{"formula": "Pt3B2(11-23)", "sg": "R-3c", "xc": "DFT-r2SCAN", "work function Φ [eV]": 5.5}
{"formula": "Hg2AsF6", "sg": "I4/mmm", "xc": "G₀W₀@r²SCAN", "Fermi-level band narrowing in r2SCAN-based single-shot GW [%]": -1, "occupied quasiparticle bandwidth from one-shot GW on r2SCAN [eV]": 6.39, "G0W0 quasiparticle weight at the Fermi level (r2SCAN starting point)": 0.53}
{"formula": "Ca4SnO5", "sg": "I4/m", "xc": "r²SCAN+rVV10", "net magnetic moment μ [μB/atom]": 0.0}
{"formula": "La2BeO4", "sg": "P21/c", "xc": "HSEsol", "ε∞": 4.29, "frequency of the softest optical mode at the Brillouin-zone center [cm⁻¹]": 69, "maximum phonon frequency ω_max at Γ (with NAC) [cm⁻¹]": 894, "mean infrared-active phonon frequency [cm⁻¹]": 150}
{"formula": "PtGe2O6", "sg": "P42/mnm", "xc": "DFT-HSE06", "computed minimum direct band gap [eV]": 3.38}
{"formula": "AgCd2GaTe4", "sg": "I-42m", "case": "temperature: 300", "xc": "Boltzmann equation in r²SCAN+rVV10", "BTE-calculated mean phonon thermal conductivity κph at 300 K using the r²SCAN functional [W/m·K]": 2.06, "κ_lat along the lowest-conductivity axis (T = 300 K, BTE, r²SCAN) [W/m·K]": 2.04, "ratio of largest to smallest principal lattice thermal conductivity at 300 K from the phonon Boltzmann equation at the r²SCAN level": 1.03, "mean relative phonon linewidth at 300 K (BTE, r2SCAN) [%]": 2.99, "off-diagonal share of the lattice thermal conductivity at 300 K from r2SCAN Boltzmann transport [%]": 4.40}
{"formula": "LuMo2O6", "sg": "Pna21", "xc": "r²SCAN+U", "volumetric mass density [g/cc]": 7.25, "formation energy ΔEcp relative to the most competing phases [meV atom⁻¹]": 56}
{"formula": "Be2BPN4", "sg": "I-42m", "xc": "DFT-HSE06", "computed Eg [eV]": 4.8}
{"formula": "Hf2(O2)F6", "sg": "Cmmm", "xc": "BSE on r²SCAN", "oxygen K-edge XANES linear dichroic signal [Mb]": 18.18, "redshift of the first oxygen K-edge peak from the conduction band onset by the Bethe-Salpeter equation [eV]": 4.9}
{"formula": "SrCaAg2As2(01-12)", "sg": "P-3m1", "xc": "r²SCAN+rVV10", "surface formation energy [J m-2]": 0.9}
{"formula": "La2BiTh2O3NTe", "sg": "Pm", "case": "temperature: 300", "xc": "DFT-r2SCAN", "largest eigenvalue of κ_lat (r2SCAN, phonon BTE, T = 300 K) [W/m·K]": 8.03, "isotope-pure κph at T = 300 K, averaged over directions (BTE, r2SCAN) [W/m·K]": 5.36, "four-phonon contribution to the total scattering rate of heat-carrying phonons at 300 K (BTE, r2SCAN) [%]": 9.0, "phonon MFP at 50% of cumulative κL at 300 K from the Boltzmann transport equation with r2SCAN [nm]": 27.3, "aa component of the lattice thermal conductivity tensor at 300 K (BTE with r2SCAN force constants) [W/m·K]": 6.06, "b-axis κl at T = 300 K obtained by solving the BTE with the r²SCAN functional [W/m·K]": 8.03}
{"formula": "CsAg(100)", "sg": "Fm-3m", "xc": "r²SCAN+rVV10", "ionization potential [eV]": 3.6}
{"formula": "zinc-blende magnesium sulphide", "xc": "r²SCAN+rVV10", "volumetric mass density [g/cc]": 2.08, "formation energy ΔEcp relative to the most competing phases [meV atom⁻¹]": 58, "cohesive energy Ec [eV/atom]": 4.09, "lab value": "MgS (Fm-3m): cohesive energy = 739 kJ/mol (heats of formation); MgS (cubic, Fm-3m): density = 2.68 g/cm³ (298 K)"}
{"formula": "AlH2SI3", "sg": "P21", "case": "gap: G0W0", "xc": "G₀W₀@r²SCAN", "computed minimum direct G0W0 band gap without excitonic effects [eV]": 5.81}
{"formula": "TlYO2", "sg": "R-3m", "xc": "r²SCAN+rVV10", "net magnetic moment μ [μB/atom]": 0.0}
{"formula": "Li5Mg2Cu4Ge4", "sg": "F-43m", "xc": "r²SCAN+rVV10", "ΔHf [eV/atom]": -0.3}
{"formula": "MoTe3O9", "sg": "P31c", "xc": "r²SCAN+rVV10", "volumetric mass density [g/cc]": 5.75, "formation energy ΔEcp relative to the most competing phases [meV atom⁻¹]": 32, "cohesive energy Ec [eV/atom]": 4.39}
{"formula": "Cu8GeTeS5", "sg": "Pmn21", "xc": "DFT-r2SCAN", "cell volume per atom [Å³/atom]": 17}
{"formula": "Hf4TiSn3O16", "sg": "P1", "xc": "DFT-r2SCAN", "cell volume per atom [Å³/atom]": 12}
{"formula": "MgNiSn", "sg": "F-43m", "xc": "r²SCAN, from the optical spectrum", "Drude plasma frequency [eV]": 7.09}
{"formula": "LaBeB3O7", "sg": "Pc", "xc": "DFT-r2SCAN", "net magnetic moment μ [μB/atom]": 0.0}
{"formula": "Ti3Re", "sg": "Fm-3m", "xc": "DFT-r2SCAN", "cell volume per atom [Å³/atom]": 16}
{"formula": "Ga2Al3SeI9", "sg": "P1", "xc": "DFT-r2SCAN", "ΔHf [eV/atom]": -0.7}
{"formula": "ScTiNbB6", "sg": "R3m", "xc": "phonons alone in r²SCAN, at 300 K", "mean free path of conduction electrons at 300 K with the r2SCAN meta-GGA [nm]": 38.3}